Calculated properties

Rb3Nb2AsSe11 (Cc), on the r2SCAN+rVV10 structure by TASK → theoretical lowest direct bandgap 1.81 eV